We ran PBEsol on a (010) film of HfNi (about 15 Å thick, with Zr for the outermost Hf) and found that its workfunction is 3.65 eV.

We ran WC on TaMo3N4(10-10) in P-3m1 (4.9-Å-thick slab) and found that its workfunction is 4.25 eV.